{"formula": "bare buckled-dimer Si(100)-p(2×2) + F (5.1 nm⁻²)", "case": "recoil ejection of SiF from the surface, SiF group with 3 Si–Si bonds to the solid and its Si at 1.51 Å below the outermost atom, launched as a whole with 8.243 eV along the outward normal, 1.18 nm² surface cell, T = 0 K, single trajectory", "xc": "r²SCAN molecular dynamics", "z(109.4 fs) − z(0) for SiF [angstrom]": 3.56, "z(135.55 fs) − z(0) for SiF [angstrom]": 4.00}
{"formula": "α-cristobalite SiO2(101) with 4.9 single silanols per nm², then modified (added HF: 0.6 per nm²)", "case": "recoil ejection of SiF from the surface, kick along the outward normal to the group SiF as a whole, which has 3 Si-O bonds to the surface and whose Si lies 3.13 Å below the highest atom, 1.63 nm² cell at 0 K, one trajectory after a recoil of 27.94 eV", "xc": "r²SCAN molecular dynamics", "z(52.11 fs) − z(0) for SiF [angstrom]": 3.52, "z(64.11 fs) − z(0) for SiF [angstrom]": 4.01, "z(79.04 fs) − z(0) for SiF [angstrom]": 4.53, "z(93.93 fs) − z(0) for SiF [angstrom]": 5.00, "z(111.93 fs) − z(0) for SiF [angstrom]": 5.52}